Calculated properties

According to HSE06, V_Al–Hf_Al in theta-aluminum oxide (charge +1, spin 3/2, on the Al site with 4 O at a mean 1.77 Å and the Al site with 4 O at a mean 1.77 Å, about Cs symmetry, nucleus: O with 3 Al at 1.77 to 1.97 Å, 3.81 Å from the atom with the most spin) (remark: the ground state is unsure) has an a_iso(¹⁷O) of -16.6 MHz, a ¹⁷O anisotropic hfi parameter (A∥ − a)/2 of -12.1 MHz, a quadrupolar coupling constant χ of oxygen-17 of 0.67 MHz, a quadrupolar asymmetry parameter ηQ of 0.54, a spin-up minus spin-down electron count in the atom's Voronoi cell of 0.209 electrons and a PAW-sphere s spin population of the atom of 0.008 electrons. According to PBEsol on HSE06 geometries, Oᵢ–Zr_Hf in monoclinic hafnia (charge +1, spin 1/2, about C1 symmetry, nucleus: O with 3 Hf at 2.05 to 2.13 Å and 1 O at 2.29 Å, 2.29 Å from the atom with the most spin) (remark: this charge is never the stable one) has an a_iso(¹⁷O) of -17.8 MHz, a ¹⁷O anisotropic hfi parameter (A∥ − a)/2 of -18.8 MHz, a quadrupolar coupling constant χ of oxygen-17 of 1.13 MHz and a spin-up minus spin-down electron count in the atom's Voronoi cell of 0.117 electrons.